Computed values

PBE0-D3(BJ)//ωB97X-D3(BJ) gives gaseous P(SiH3) (name: (silyl)phosphorus) (remark: not checked against measurements) a vertical ionization energy of 9.66 eV, an adiabatic ionization energy (the cation is rearranged) of 8.03 eV, a vertical electron affinity of 1.42 eV, an adiabatic electron affinity of 1.61 eV and an anion vertical detachment energy of 1.72 eV.
B2GP-PLYP-D3(BJ)//ωB97X-D3(BJ) predicts that gaseous SeOF (name: fluorooxoselenium) (remark: not checked against measurements) has a vertical ionization energy of 9.86 eV, an adiabatic ionization energy of 9.78 eV, a vertical electron affinity of 1.45 eV and an anion vertical detachment energy of 1.94 eV.
r²SCAN-D4//ωB97X-D3(BJ) predicts that gaseous ZnMe(OAc) (name: (acetato)(methyl)zinc) (remark: not checked against measurements) has a vertical ionization energy of 9.72 eV and an adiabatic ionization energy of 9.36 eV.
PBE0-D3(BJ)//ωB97X-D3(BJ) gives gaseous Al(OiPr) (name: isopropoxoaluminium) (remark: not checked against measurements) a vertical ionization energy of 8.63 eV and an adiabatic ionization energy of 8.48 eV.